Simulation summary

[HSE06+D3(BJ)//r2SCAN+rVV10] cluster of 2 platinum atoms on hydroxylated monoclinic HfO2(-111) with terminal and bridging OH densities of 2.3 and 2.3 per nm², no reaction with the surface (remark: the same calculation in r2SCAN+rVV10 missed its lab check; rests on an intact structure that is metastable against reacting with the surface): energy of the heaped or upright form relative to the flat-lying form = 0.72 eV
[B3LYP-D4/C-PCM with no outer waters] aqueous [Pt(C3H4N2)(OH)4(H2O)] complex, octahedral, singlet, ligand bound by 1 ring N, protonated at ring N; ligand, in any protonation state: imidazole: O–H bond length of the H with the most positive partial charge = 0.976 Å, zero point energy EZP = 401.3 kJ/mol, number of atoms directly bonded to the platinum atom = 6
[DFT (PBEsol)] structurally amorphous Ru72Mo18N10, generated by melt quenching (remark: a learned potential made the glass): mass density = 11.4 g/cm3
[r2SCAN meta-GGA] a-GaZnO (Ga:Zn = 5:1), O atom (bonded to 3 Ga; 2.39 Å from the defect) at interstitial H (charge +1; as a hydroxyl; nearest metals Ga at 2.3 Å, Ga at 2.4 Å, Ga at 2.7 Å, Ga at 2.9 Å and Ga at 3.1 Å) (remark: such values missed their lab check; a learned potential made the glass): ¹⁷O quadrupole coupling constant (C_Q) = 5.95 MHz, quadrupole asymmetry parameter η = 0.31
[r2SCAN molecular dynamics] structurally rearranged amorphous Si3N4 surface bearing NH2 and NH groups, one impact of a neutral 25 eV Cl atom, incidence along the surface normal, impact parameter 1.12 Å with respect to N at 4.2 Å depth and 0.41 Å with respect to Si at 5.2 Å depth, surface temperature 0 K, depth counted downward from the top host atom (remark: one trajectory, not a mean; a learned potential made the glass): substrate kinetic energy Ek at 33 fs = 0.53 eV, substrate kinetic energy Ek at 39 fs = 1.94 eV, substrate kinetic energy Ek at 45.4 fs = 6.02 eV, substrate kinetic energy Ek at 83.6 fs = 7.73 eV, substrate kinetic energy Ek at 241.1 fs = 5.25 eV, substrate kinetic energy Ek at 362.5 fs = 3.94 eV
[r2SCAN on HSE06 geometries] AlN (aluminum nitride), Sc–vacancy defect pair (Sc(Al)–v(N)), charge -1, spin 1, about Cs symmetry, nucleus: Sc with 3 N at 2.11 to 2.16 Å, part of the defect and with the most spin: atomic spin population (Voronoi partitioning) = 0.659 electrons
[DD-PBE0 on HSE06 geometries] C (Fd-3m), Ni on C's site, charge 0, spin 1, about C3v symmetry, nucleus: Ni with 4 C at 1.76 to 1.77 Å, part of the defect and with the most spin: atomic spin population (Voronoi partitioning) = 0.790 electrons
[harmonic transition-state theory on rev-vdW-DF2] AlI3(a) → AlI2(a) + I(a) on Al-terminated Al3Ti(110) predosed to a coverage of 10.0 Cl atoms/nm², surface cell area 1.4 nm² (remark: this method missed its lab check on clean surfaces' barriers; the surface itself rearranges; the layer has a lower arrangement that the search missed; may include a further rebuilding of the surface; may be too fast, as any rise to the separated fragments isn't counted): log10 k_fwd (s⁻¹) at 200 °C = -2.1, log10 k_fwd (s⁻¹) at 300 °C = 0.5, log10 k_fwd (s⁻¹) at 400 °C = 2.3
[PBEsol ΔSCF on r2SCAN+rVV10 geometries] Ir(111) surface with a 1/4 ML (2×2) oxygen overlayer in fcc hollow sites, C atom (in C2H6ClSi; bonded to 3 H and Si; one of 2 alike) of reacted SiMe2Cl2 (split into C2H6ClSi (on Ir and O) and Cl (on Ir)), surface coverage 0.98 nm⁻² (remark: not checked against measurements; other products may be lower): core-level C 1s binding-energy shift (relative to C bonded to 3 H and Si in gaseous SiMe2Cl2, after adding the adsorbate-free surface's work function) = -1.17 eV
[RPBE//r2SCAN+rVV10] hydroxylated hexagonal La2O3(0001), with 10.0 OH per nm², reaction O-H* + TaCl5 → O-TaCl4* + HCl (first ligand exchange), 1.20 nm² cell (remark: not checked against measurements; other bonds change too): ΔE_ads before reaction (negative if bound) = -2.04 eV
[r2SCAN meta-GGA] GaAs (F-43m), P on As's site at the Ga core of the perfect 60° dislocation, Burgers vector 1/2⟨110⟩, line along ⟨110⟩, glide plane (111), core structure: glide set, with a 5/7 ring and a single period, one defect per 16.0 Å of line (remark: this method missed its lab check in Si): binding energy to the dislocation (positive = attractive) at a Fermi level 0.16 eV above the VBM = 0.13 eV, binding energy to the dislocation (positive = attractive) at a Fermi level 0.72 eV above the VBM = 0.13 eV
[ωB97M-V//ωB97X-D3(BJ)] gas-phase protolysis Cu(dmap)2 + N2H4 → Cu(NH2NH)(dmap) + Hdmap, Hdmap: 1-dimethylamino-2-propanol, dmap: 1-dimethylamino-2-propoxide (remark: this method missed its lab check on activation energies; the saddle lies below the separated products): ΔH‡(298 K) relative to separated reactants on the doublet surface = 26.9 kJ/mol
[r2SCAN with half a core hole] amorphous InGaZnO4 (cooled at 3 K/ps), O atom (neighbours Ga at 1.89 Å (which has 5 O), Zn at 2.11 Å (5 O), In at 2.13 Å (6 O), In at 2.25 Å (6 O)), defect-free, quenched sample 8, 1 eV broadening, energy scale calibrated to ZnO's measured peak (remark: such values missed their lab check; a learned potential made the glass): O K-edge absorption onset at a cross section of 0.25 Mb = 532.37 eV, centroid energy of the O K-edge absorption spectrum between 528 and 548 eV = 538.77 eV, 1st peak energy in O K-XANES (of 3 peaks) = 535.0 eV, photon energy of O K-edge absorption peak 2 of 3 = 537.7 eV, O K-edge photoabsorption peak location (no. 3 of 3) = 540.4 eV
[HSE06 on r2SCAN+rVV10 geometries] wurtzite GaN co-doped with Ca (12.5% of cation sites) and Ge (12.5% of cation sites), σ = 0, Ga36Ca6Ge6N48 SQS (one configuration), homogeneous P reversal, wurtzite → h-BN-like → inverted wurtzite (remark: not checked against measurements): polarisation switching barrier = 408.9 meV per formula unit
[binary-encounter-Bethe (BEB) theory on G0W0 levels//ωB97X-D3(BJ)] gaseous IrMeCl3, name: trichloro(methyl)iridium (remark: not checked against measurements): total electron ionization cross section at 70 eV = 19.8 Å², total electron ionization cross section at 100 eV = 19.0 Å², total electron ionization cross section at 200 eV = 14.9 Å², total electron ionization cross section at 500 eV = 8.64 Å², total electron ionization cross section at 1000 eV = 5.21 Å²
[r2SCAN+rVV10] (01-12) surface of α-AlF3 at its pentacoordinate site, ligand transfer F* + AlCl(CH3)2 → Cl* + AlF(CH3)2, which hands Cl to a top Al atom (originally bonded to 5 F; already with 1 Cl in place of as many F), 1.92 nm² surface cell (remark: other bonds change too): ZPE contribution to the adsorption energy of the unreacted adsorbed state = 0.05 eV
[r2SCAN+rVV10] one S atom on free-standing graphene with a four-atom hole (one C and its three neighbours), permeation TS (remark: bonds of the sheet break open): guest–midplane distance = 0.00 Å, q_Bader(S) = 0.56 e, S magnetic moment integrated in the PAW sphere = 0.00 μB, minimum interatomic distance d_min between guest sulfur and the sheet's carbon = 1.66 Å, displacement of the most displaced sheet atom = 0.45 Å, sheet deformation energy = 1.84 eV
[r2SCAN on HSE06 geometries] c-indium oxide, Ru substituting for In (Ru(In)), charge +1, spin 1, on the In site with 6 O at a mean 2.18 Å, about Ci symmetry, nucleus: In with 6 O at 2.12 to 2.22 Å, 3.83 Å from the atom with the most spin, mean of 2 alike: indium-115 quadrupole coupling constant eQV_zz/h = -115 MHz, atomic spin population (Voronoi partitioning) = 0.001 electrons
[RPBE-D3//r2SCAN+rVV10] Cl2 on pristine rutile-type SnO2(110), adsorbed as the whole molecule, 0.78 per square nanometre (remark: not checked against measurements; depends on the slab's thickness; at best metastable, as a reacted form is lower in r2SCAN+rVV10): E_ads (negative for stable adsorption) = -0.62 eV
[DFT (PBEsol)] a 6-atom W cluster on bare RuAl(110), lowest form found, unreacted with the surface (remark: the same calculation in r2SCAN+rVV10 missed its lab check): energy per atom to break the cluster up completely into isolated adatoms on the surface = 0.41 eV, ΔE for detaching one adatom to infinite separation on the surface = 0.22 eV, energy per atom relative to the bulk metal = 1.54 eV, cluster binding energy per atom with respect to atoms in vacuum (> 0 if bound) = 7.61 eV, fragmentation energy into adsorbed clusters of 4 and 2 atoms = 1.21 eV, fragmentation energy into adsorbed clusters of 3 and 3 atoms = 1.59 eV
[r2SCAN meta-GGA] amorphous 1:4:1 indium-gallium-zinc oxide, Ga atom (bonded to 4 O; 3.98 Å from the defect) at an O vacancy holding one H (charge +1; as H on metal; the missing O was bonded to 1 In, 1 Ga and 1 Zn; nearest metals Ga at 1.9 Å, In at 2.1 Å, Zn at 2.2 Å, Ga at 3.5 Å and Zn at 3.6 Å) (remark: such values missed their lab check; a learned potential made the glass): ⁷¹Ga quadrupolar coupling constant C_Q = -12.6 MHz, quadrupole asymmetry parameter η = 0.81
[binary-encounter-Bethe (BEB) theory on G0W0 levels//ωB97X-D3(BJ)] gaseous WCl5(NHtBu), name: (tert-butylamido)pentachlorotungsten (remark: not checked against measurements): total electron ionization cross section at 12 eV = 1.00 Å², total electron ionization cross section at 15 eV = 5.17 Å², total electron ionization cross section at 20 eV = 13.9 Å², total electron ionization cross section at 30 eV = 25.6 Å², total electron ionization cross section at 50 eV = 34.7 Å², total electron ionization cross section at 70 eV = 36.3 Å²
[HSE06-D3//r2SCAN+rVV10] WCl5 adsorbed on α-cristobalite SiO2(101) with 4.9 Si-CH3 per nm², coverage 0.61 per nm², reacted: split into WCH3Cl4 (with CH3 from the surface, unbound) and Cl (on Si), 1 W-Cl bond opened (remark: not checked against measurements; other products may be lower): reactive adsorption energy from the gas (negative if exothermic) = -0.62 eV
[DD-PBE0 on HSE06 geometries] α-quartz germanium dioxide, Al–Al defect pair (Al(Ge)–Al(Ge)), charge -1, spin 1/2, about C1 symmetry, nucleus: Ge with 4 O at 1.70 to 1.75 Å, 4.35 Å from the atom with the most spin: CQ(⁷³Ge) = 29.0 MHz, atomic spin population (Voronoi partitioning) = 0.000 electrons
[rev-vdW-DF2] CHCC adsorbed on Al/Co-terminated CoAl(110) precovered with 6.6 O per nm², 0.91 nm² cell: shortest C–Co bond length between adsorbate and surface = 1.86 Å, shortest C–Al bond length between adsorbate and surface = 2.11 Å, longest C-C bond length in the adsorbate = 1.41 Å, C–H bond length in the adsorbate = 1.10 Å
[r2SCAN meta-GGA] a-GaZnO (Ga:Zn = 1:1), O atom (bonded to 1 Ga and 2 Zn; 3.88 Å from the defect) at interstitial H (charge -1; as a hydroxyl; nearest metals Zn at 2.2 Å, Zn at 2.5 Å, Ga at 2.7 Å, Ga at 2.8 Å and Ga at 3.0 Å) (remark: such values missed their lab check; a learned potential made the glass; metals trap two of the electrons): ¹⁷O quadrupole coupling constant (C_Q) = -3.21 MHz, quadrupole asymmetry parameter η = 0.69
[r2SCAN on r2SCAN+rVV10 geometries] hydroxylated monoclinic ZrO2(-111), with 4.5 bridging OH per nm², surface Zr atom (bonded to 6 O, and to C of the adsorbate; 1.6 Å below the adsorbate-free surface's top heavy atom) beside intact adsorbed pyrrole, coverage 0.75 per nm²: Bader effective charge of zirconium in the ground state = 2.62 e, atoms-in-molecules (AIM) charge on Zr with the core vacancy present and its charge counted = 2.66 e
[r2SCAN+rVV10] amorphous Ta2O5 with 4.7 OH per nm², N atom (in C8H24N4Ta; bonded to 2 C and Ta; accepting an H bond from O; one of 4 alike) of the adsorbed product of the step O-H* + Ta(NMe2)5 → O-Ta(NMe2)4* + HNMe2, coverage 0.79 per nm² (remark: one small patch, and a learned potential made the glass; the surface is metastable, as it has a lower form; the product may have lower forms): N–C bond length = 1.46 Å, N–Ta bond length = 2.14 Å, H···acceptor distance of the hydrogen bond accepted from O = 1.84 Å, vertical position with respect to the top non-H surface atom prior to adsorption = 0.4 Å
[binary-encounter-Bethe (BEB) theory on G0W0 levels//ωB97X-D3(BJ)] gaseous Rh(SiH3)(CO)3, name: tricarbonyl(silyl)rhodium (remark: not checked against measurements): maximum total electron ionization cross section σ_max = 19.6 Å², electron energy at the ionization cross section maximum = 80 eV
[r2SCAN+rVV10] polar orthorhombic (Pca21) HfO2 with Y on 12.5% of the cation sites and compensating vacancies on 3.12% of the O sites, with the dopants filling adjacent cation planes in turn, normal to the polar phase's b axis, stress-free, Hf28Y4O62 cell: average Bader charge of Y = 2.24 e, average Bader charge of Hf = 2.72 e, average Bader charge of O = -1.37 e
[r2SCAN+rVV10] zinc blende AlN with Sr on 8.33% of the cation sites and Ti on 8.33% of the cation sites, stress-free, one quasi-random Al40Sr4Ti4N48 cell (remark: not checked against measurements): total energy difference with respect to the wurtzite phase = 46.8 meV per formula unit
[TASK on r2SCAN+rVV10 geometries] a shorted capacitor of tetragonal (P4mm) PbTiO3 (001) on SrO-ended SrRuO3(001) and under Au(001), 17 cation planes thick, ending in TiO2, cubic perovskite SrRuO3 and fcc Au strained to fit the film, abrupt single-domain model, polarized away from the top interface, reached by spontaneous reversal from the opposite polarity (remark: not checked against measurements; the top electrode is strained by up to 5.7%; sensitive to the k-mesh; carriers spilled into the film in r2SCAN+rVV10, so barriers and fields reflect a pinned band edge, not the interface): out-of-plane electric field E_film (negative if opposed to the polarization P) = -4.5 MV/cm